{"formula": "SrNiCuSi", "sg": "#187", "xc": "DFT (r2SCAN)", "unscreened Drude ħω_p [eV]": 5.04, "minimum Drude plasma frequency over polarization directions [eV]": 1.65, "lowest volume plasmon energy Ep [eV]": 12.29, "localized surface plasmon resonance quality factor −ε1/ε2 at 633 nm": 0.43, "absorptance averaged over the solar spectrum in the opaque limit [%]": 41, "visible light transmission (VLT) through a 10 nm film [%]": 46}